DFT results

Task: estimate the r2SCAN+rVV10 result for polar Pca2₁ Hf0.5Zr0.5O2 containing Gd on 6.25% of cation sites together with compensating O-site vacancies on 1.56% of O sites (lattice-matched to the polar phase's (001) plane under +2% biaxial strain, own minimum-energy orientation, cation disorder from a single Hf15Zr15Gd2O63 SQS).
Answer: effective number of nearest neighbors of O 3.3 and average bond length lav of O 2.148 Å

Q: What does r2SCAN+rVV10 give for La/W co-substituted Pca2₁ ZrO2 (La on 12.5% of cation sites, W on 6.25% of cation sites) (relaxed lattice parameters and positions (zero stress), one Zr26La4W2O64 SQS, no configurational averaging)?
A: The effective number of nearest neighbors of O is 3.1 and the average bond length lav of O is 2.129 Å.

Task: estimate the r2SCAN+rVV10 result for Sr/W co-substituted Pca2₁ ZrO2 (Sr on 6.25% of cation sites, W on 6.25% of cation sites) (relaxed lattice parameters and positions (zero stress), one Zr28Sr2W2O64 SQS, no configurational averaging).
Answer: effective number of nearest neighbors of O 3.2 and average bond length lav of O 2.127 Å

Task: estimate the r2SCAN+rVV10 result for antipolar orthorhombic Pbca Hf0.5Zr0.5O2 with a gallium cation fraction of 12.5% and a compensating oxygen-vacancy concentration of 3.12% of O sites (lattice-matched to the polar phase's (001) plane under -2% biaxial strain, own minimum-energy orientation, cation disorder from a single Hf14Zr14Ga4O62 SQS).
Answer: effective number of nearest neighbors of O 3.3 and average bond length lav of O 2.113 Å